InNi21B20 (Pm-3m, cubic)
functional: DFT-r2SCAN
magnetic moment: 0.00 Bohr magnetons per atom

Mo2WSc (P4/nmm, tetragonal)
functional: r2SCAN, for its lowest face
surface energy: 0.82 J m-2
work function: 2.88 eV

Fe3CaB2 (P6/mmm, hexagonal)
functional: DFT-r2SCAN
D_calc: 5.37 g/cc
decomposition energy ΔE_d (compound minus competing phases): 99 meV atom⁻¹
E_coh: 4.88 eV per atom
electronic DOS g(E_F): 0.02 per eV per atom

(11-22)-oriented Ta6CN2 surface (P312, trigonal)
functional: DFT-PBEsol
work function φ: 3.89 eV

SeS (P3221)
functional: HSE06+D3
formation energy: 0.05 eV per atom

CsKSi2 (P23)
functional: DFT-r2SCAN
D_calc: 2.67 g/cc
decomposition energy ΔE_d (compound minus competing phases): 15 meV atom⁻¹
E_coh: 2.86 eV per atom

Ca16Si7PoO32 (Pm, monoclinic)
functional: PBE0
magnetic moment: 0.00 Bohr magnetons per atom

LiBO2 (P21/c), (001) surface
functional: DFT-r2SCAN
ionization energy: 6.61 eV